formula, space group, case, theory, remark, result
ScAl, No. 221, "suspended (111)-oriented film, 0.49 nm in thickness,, 5-layer slab, Al-terminated on both sides", PBEsol on rescaled r2SCAN geometries, this method missed its lab check on elements' work functions; partly reconstructed from the ideal cut, Φ 3.44 eV
amorphous indium gallium oxide (In:Ga = 1:5 in atomic ratio) with interstitial oxygen, -, "at a site where it relaxes in charge state 0 to a peroxide ion, with O–Ga bonds of 2.00 and 2.09 Å on one O and 1.87 and 1.99 Å on the other", DD-PBE0, "a learned potential made the glass; not checked against measurements, and a related check on crystals missed; a single hole may be bound too weakly; one site in one model; includes a lasting rearrangement of the glass", effective correlation energy U_eff -1.25 eV
HfSiO4, I41/amd, "N on O's site next to Ti on Hf's site, charge 0, spin 1/2, about Cs symmetry, nucleus: Ti with 7 O at 2.01 to 2.27 Å and 1 N at 2.06 Å, part of the defect, 2.06 Å from the atom with the most spin", r2SCAN on HSE06 geometries, not checked against measurements, C_Q(⁴⁷Ti) 37.3 MHz
F diffusion in the Rh bulk, -, -, rev-vdW-DF2, the same calculation in r2SCAN missed its lab check, energy barrier for migration of the pair formed by F on a Rh site and a Rh vacancy 1.84 eV; activation energy for interstitial F migration 0.83 eV
near-interface V_As in a pseudomorphic In0.5Ga0.5P/GaAs(001) heterostructure, -, "2.1-Å depth into GaAs relative to interface 1, bonded to 4 Ga atoms", HSE06, one site in one model; a metastable level; the defect moves or rebonds away from this site; includes a wider rearrangement of the stack; not converged with the cell's size; this method missed its lab check, "E_t − E_v (-2/-3), GaAs 0.79 eV; trap level (-2/-3) below E_C of GaAs 0.46 eV; E_t − E_v (-2/-3), In0.5Ga0.5P 1.14 eV; trap level (-2/-3) below E_C of In0.5Ga0.5P 0.62 eV"
vapor-phase conversion of WF6 and Ga(CH3)3 into W(CH3)F5 and Ga(CH3)2F by exchange of ligands, -, -, transition-state theory with Eckart tunneling on PBE0-D3(BJ)//ωB97X-D3(BJ) (ωB97X-V for some structures), not checked against measurements, log10 of the high-pressure-limit rate constant (cm³ molecule⁻¹ s⁻¹) at 100 °C -23.1; log10 of the high-pressure-limit rate constant (cm³ molecule⁻¹ s⁻¹) at 200 °C -21.4; log10 of the high-pressure-limit rate constant (cm³ molecule⁻¹ s⁻¹) at 300 °C -20.2; log10 of the high-pressure-limit rate constant (cm³ molecule⁻¹ s⁻¹) at 400 °C -19.4
CHCCCH/Ir(100) adsorption system, -, -, RPBE//rev-vdW-DF2, the same calculation in rev-vdW-DF2 missed its lab check on binding energies, harmonic Gibbs free energy of adsorption at 10 Pa and 200 °C -2.53 eV; harmonic Gibbs free energy of adsorption at 10 Pa and 300 °C -2.24 eV; harmonic Gibbs free energy of adsorption at 10 Pa and 400 °C -1.95 eV
monoclinic zirconia, -, "Y–Sc complex (Y(Zr)–Sc(Zr)), charge -1, spin 1/2, about C1 symmetry, nucleus: O with 3 Zr at 2.06 to 2.18 Å, 2.68 Å from the atom with the most spin", PBEsol on HSE06 geometries, this charge is never the stable one, Fermi contact hyperfine coupling a_iso of ¹⁷O -6.92 MHz; ¹⁷O dipolar hyperfine coupling T (A∥ = a_iso + 2T) -13.7 MHz; ¹⁷O quadrupole coupling constant 1.08 MHz; net spin within the atom's Voronoi cell 0.088 electrons
alpha-Al2O3, R-3c, "La on Al's site next to interstitial O, in its lowest form at each charge", HSE06, the supercell may bias an open shell's anisotropy; not checked against measurements, "algebraically smallest eigenvalue of P_ij, the elastic dipole tensor, in the +1 charge state with E_F at the valence-band edge (positive if the crystal expands) 35.0 eV; P_2 (principal elastic dipole components ordered P_1 ≤ P_2 ≤ P_3, positive = expansive), q = +1, E_F = E_VBM 42.1 eV; highest principal component of the elastic dipole tensor, P_max (charge state +1, Fermi level at the valence band maximum, positive for expansion of the host) 53.9 eV"
tantalum carbide, No. 225, "Sn substitutional on Ta, chemical potentials bounded by the elemental phases or spontaneous vacancy formation, competing compounds not considered", RPBE on r2SCAN geometries, not checked against measurements, heat of solution of bulk tin at the Ta-rich limit 4.69 eV; heat of solution of bulk tin at the C-rich limit 4.28 eV
Zn4SeS3, P-43m, "B on Se's site, an ordered alloy", r2SCAN, -, "nearest-neighbour distance d_NN of B (neighbour: S), charge +5 1.84 angstrom; off-center distance of the B dopant, charge state +5 2.82 angstrom; nearest-neighbour distance d_NN of B (neighbour: S), charge +3 1.86 angstrom; off-center distance of the B dopant, charge state +3 2.34 angstrom"
Si–N bond cleavage in the silicon nitride cluster model Si(NHSiH3)F2-NHSiH3 by two HF molecules in aqueous solution, -, "extra explicit H2O: 3, etchant: 1 mol/L, preassociated, mechanism: associative, path: alternative to lowest found", ωB97M-V/C-PCM//B3LYP-D4, "this method missed its lab check; rough, as a constrained structure stands in for a saddle; ωB97M-V's Si-N barriers are far below those from measured etch rates", Gibbs free energy barrier at 25 °C (largest rise from the reactants or any preceding minimum) 57.4 kJ mol⁻¹